First-principles data

r2SCAN+rVV10//rev-vdW-DF2 gives SiCl2(ads) on NiSi2(111) with Si termination (remark: the same calculation in rev-vdW-DF2 missed its lab check on binding energies) a G_ads (harmonic), 10 Pa, 200 °C of -0.73 eV, a G_ads (harmonic), 10 Pa, 300 °C of -0.47 eV and a G_ads (harmonic), 10 Pa, 400 °C of -0.22 eV.
LC-ωPBE-D3(BJ)/SMD//B3LYP-D4 gives the aqueous cleavage of the Ge-O bond of Ge(OH)3-OSi(OH)3 (a cluster model of SiGe's oxide) by OH⁻ (3 further explicit waters, etchant at 1 mol/L, associative path) (remark: this method missed its lab check) a relative Gibbs energy of the pre-reactive complex (25 °C, separated reactants as zero) of -19.9 kJ/mol, a Gibbs energy of activation for TS1 measured from the separated reactants (Ge-O formation and H transfer, 25 °C) of -3.5 kJ/mol, a Gibbs free energy of the intermediate (adduct) relative to the separated reactants at 25 °C of -28.1 kJ/mol, a ΔG of TS2 vs. separated reactants (Ge–O cleavage, 25 °C) of 3.3 kJ/mol and a G_rel of the product complex (25 °C, reference: infinitely separated reactants) of -11.6 kJ/mol.
rev-vdW-DF2//r2SCAN+rVV10 gives the reaction O-H* + HfCp(NMe2)3 → O-Hf(C5H5)(NMe2)2* + HNMe2 (HfCp(NMe2)3 = (cyclopentadienyl)tris(dimethylamido)hafnium) at a full inhibitor layer of ethanethiol (bound by EtSH + OH* → C2H5S* + H2O; 3.3 per nm²), less one molecule per cell, on amorphous HfO2 surface with an OH density of 6.7 nm⁻² (simulation cell cross-section 1.19 nm²) (remark: not checked against measurements; one patch of a glass that a learned potential made) an E(separated products) − E(separated reactants) of -0.95 eV.
r2SCAN+rVV10 predicts that wurtzite Al0.67Sc0.33N doped with 8.33% Y on the cation sites ((0001) film, equibiaxial strain -1%, one SQS realization (Al28Sc16Y4N48), single polarization domain) (remark: not checked against measurements) has an elastic tensor component C11 of 282 GPa, an elastic tensor component C12 of 153 GPa, an elastic tensor component C13 of 133 GPa, an elastic tensor component C33 of 216 GPa and an elastic tensor component C44 of 88 GPa.
r2SCAN predicts that an unsaturated bond on a Ga atom bonded to three N atoms, close to the interface of SiO2 on the polar faces of GaN (0.7 Å into the GaN from interface 1, the Ga face, (0001), of GaN against SiO2, total charge 0, reaction: Ga-H + H2O → Ga-OH + H2) (remark: one path at one site in one model; an end point may not be fully relaxed; the path dips below its end; not checked against measurements) has a reaction energy, ΔE of 2.18 eV.
PBE0-D3(BJ)//ωB97X-D3(BJ) predicts that the gas-phase dissociative ionization e⁻ + CH2NH2 → CH2=NH⁺ + H + 2 e⁻ (parent molecule: aminomethyl radical) (remark: not checked against measurements) has a 0 K thermochemical limit for the reaction of 11.44 eV.
r2SCAN on r2SCAN+rVV10 geometries predicts that a Ga atom (bonded to 3 C, and to N of the surface) of intact adsorbed GaMe3 on bare TiN(100) (coverage 0.86 per nm²) (remark: the hole is probably overscreened in this small cell) has a Bader charge of Ga with the core hole (hole charge included) of 1.54 e and an adsorbate Bader electron gain in the core-hole state (overstates charge transfer) of 0.44.
ωB97M-V/C-PCM//B3LYP-D4 with no outer waters gives the aqueous equilibrium [Al(H2O)6]³⁺ + Br⁻ ⇌ [AlBr(H2O)5]²⁺ + H2O (remark: the same calculation in ωB97M-V/SMD missed its lab check) a log10 K_assoc at T = 25 °C of 3.6.